Computed values

BiBO3 [Pna21]
functional: r2SCAN meta-GGA
electron density of states mass: 1.7 m_e
effective density of conduction states at 300 K: 5.7e+19 per cm³
distance to the next conduction band: 0.27 eV
hole mass: 1.7 m_e
hole density of states mass: 3.3 m_e
effective density of valence states at 300 K: 1.5e+20 per cm³

Li2W(PO4)2 [P21/c]
functional: r²SCAN+U
electron density of states mass: 4.2 m_e
effective density of conduction states at 300 K: 2.2e+20 per cm³
distance to the next conduction band of its spin: 0.05 eV
distance to the conduction bottom of the other spin: 0.99 eV
hole mass: 5.1 m_e
hole density of states mass: 3.9 m_e